r²SCAN gives the (2$\bar{1}$$\bar{1}$1) Ag$_5$Sr$_3$S$_6$ surface (space group No. 157) (slab: large) a ΔE_HCOO* (r2SCAN) of -0.87 eV.
r²SCAN predicts that the (0001) Ag$_9$Sr$_3$S$_8$ surface (space group No. 160) has a ΔE_HCOO* (r2SCAN) of 0.18 eV.